{"formula": "Pd3Te8", "sg": "R-3", "xc": "r2SCAN meta-GGA", "remark": "with most of the surface rearranged", "elongation of the equilibrium shape": 1.14, "flatness of the equilibrium shape": 1, "share of the equilibrium shape on its main form of face [%]": 41, "mean surface energy of the equilibrium shape [J/m²]": 0.30, "formation energy of a 5 nm particle [eV per atom]": -0.170, "sphericity of the equilibrium shape": 0.94}
{"formula": "chalcopyrite CdGeP₂", "xc": "derived from HSE06, and from the study of doping limits (r2SCAN, against HSE06's band edges)", "span between the two doping limits [eV]": 1.74}
{"formula": "Ti3GaAl2", "sg": "P-3m1", "case": "(10-11) surface", "xc": "r2SCAN meta-GGA", "remark": "perhaps lowered by a distortion", "surface energy [J/m²]": 1.62}
{"formula": "tetragonal Mn₆GeSi", "sg": "P4/mmm", "xc": "r2SCAN meta-GGA", "volume [Å³ per atom]": 12.4}
{"formula": "orthorhombic ScSi", "sg": "Pnma", "xc": "r2SCAN meta-GGA", "bulk modulus [GPa]": 107}
{"formula": "tetragonal LaCoGe", "sg": "P4/nmm", "case": "spin polarisation off", "xc": "r2SCAN meta-GGA", "calculated band gap [eV]": 0.00}
{"formula": "orthorhombic Mg₂ZnTe₃", "sg": "Cmc2₁", "xc": "r2SCAN+rVV10", "shear modulus [GPa]": 15, "Young's modulus [GPa]": 41}
{"formula": "Cu16Fe8SnSi7Se32", "sg": "C2", "xc": "r2SCAN meta-GGA", "net magnetic moment [μB per atom]": 0.00}
{"formula": "trigonal Li₅NiNb₆O₁₈", "sg": "P3", "xc": "r2SCAN meta-GGA", "formation energy [eV per atom]": -2.67}
{"formula": "ilmenite-type ZnGeO₃", "xc": "a search for hops corrected in HSE06 (with a learned potential, which alone relaxed some or all structures)", "migration barrier for interstitial H in all three directions, by HSE06 [eV]": 0.837}
{"formula": "monoclinic Zr₂IrZn", "sg": "P2₁/m", "xc": "r2SCAN meta-GGA", "bulk modulus [GPa]": 136}
{"formula": "tetragonal BeP₂ (102)", "sg": "I4₁/amd", "xc": "r2SCAN meta-GGA", "work function [eV]": 5.29}
{"formula": "Zr3AsTe3", "sg": "P21/m", "case": "(001) surface", "xc": "RPBE", "adsorption energy of H by RPBE [eV]": 0.47}
{"formula": "Ir2Pd", "sg": "P-3m1", "case": "(01-11) surface", "xc": "r2SCAN meta-GGA", "work function [eV]": 5.37}
{"formula": "Hf2SiSe2", "sg": "R-3m", "case": "(0001) surface", "xc": "r2SCAN+rVV10", "surface energy [J/m²]": 0.19}
{"formula": "SrGa8Ge3Br32", "sg": "C2/m", "xc": "HSE06 hybrid DFT", "calculated band gap [eV]": 3.60}
{"formula": "Zr5Sn3B", "sg": "P63/mcm", "case": "face: (1 0 0)", "xc": "r2SCAN meta-GGA", "surface energy of the lowest termination of (100) [J/m²]": 1.41, "work function of the lowest termination of (100) [eV]": 4.33}
{"formula": "tetragonal Tl₄PbSe₃", "sg": "I4/mcm", "xc": "r2SCAN+rVV10", "formation energy [eV per atom]": -0.48}
{"formula": "cubic Eu₃InO", "sg": "Pm3̄m", "xc": "DFT (PBEsol)", "energy to lift an f electron into the empty bands, in the Hubbard-I limit [eV]": 0.8}
{"formula": "hexagonal YNi₄In₆ (112̄1)", "sg": "P6̄m2", "case": "spin polarisation off", "xc": "r2SCAN meta-GGA", "surface energy [J/m²]": 1.06}
{"formula": "orthorhombic Nb₃V (010)", "sg": "Cmcm", "xc": "r2SCAN meta-GGA", "adsorption energy of O by r2SCAN [eV]": -2.692}
{"formula": "LaNiSb", "sg": "P63/mmc", "xc": "r2SCAN+rVV10", "volume [Å³ per atom]": 23.5}
{"formula": "HfFeAl", "sg": "Amm2", "xc": "r2SCAN meta-GGA", "energy of the cheapest swap of two unlike atoms [eV]": 0.01}
{"formula": "monoclinic MnPtO₄", "sg": "P2₁/c", "xc": "r2SCAN meta-GGA", "volume [Å³ per atom]": 9.9}